r2SCAN+U gives monoclinic NaFeAs2O7 [C2] a net magnetic moment μ of 0.00 μB per atom.
DFT-r2SCAN gives natrochalcite NaCu2H3S2O10 a net magnetic moment μ of 0.00 μB per atom.
DFT-PBE gives cubic ZrOS [P213] a net magnetic moment μ of 0.00 μB per atom.
BEEF-vdW gives tetragonal Cu2SiO4 [I41/a] a net magnetic moment μ of 0.00 μB per atom.
DFT-r2SCAN gives tetragonal Na2Mn2MoN4 [I-42m] a net magnetic moment μ of 0.00 μB per atom.
r2SCAN+D4 gives rhombohedral LuF3 [R-3] a net magnetic moment μ of 0.00 μB per atom.
DFT-r2SCAN predicts that orthorhombic BaB2O4 [Pbcn] has a net magnetic moment μ of 0.00 μB per atom.
r2SCAN+rVV10 gives Rb2Mn3Te4 [Ccce] a net magnetic moment μ of 0.00 μB per atom.
r2SCAN+rVV10 gives SnCl2 [I-4] a net magnetic moment μ of 0.00 μB per atom.
DFT-r2SCAN gives trigonal SrAlGeH [P3m1] a net magnetic moment μ of 0.00 μB per atom.
DFT-HSE06 predicts that monoclinic FeAlSb2O8 [P2/m] has a net magnetic moment μ of 0.00 μB per atom.
DFT-r2SCAN predicts that V2O5 [I41] has a net magnetic moment μ of 0.00 μB per atom.